First-principles data

La3RuAl2O9 (space group P4/mmm)
functional: DFT-PBE
remark: doubtful: it includes the strain energy of another functional's geometry
formation energy per atom: -2.81 eV atom⁻¹

tetragonal RhCoAl4 (space group P4/mmm)
functional: DFT (LDA)
formation energy per atom: -0.58 eV atom⁻¹

tetragonal CdHgSnSe4 (space group I-4)
functional: DFT-PBE
formation energy per atom: -0.39 eV atom⁻¹

Na2SO (space group P31m)
functional: rSCAN
remark: doubtful: it includes the strain energy of another functional's geometry
formation energy per atom: -1.14 eV atom⁻¹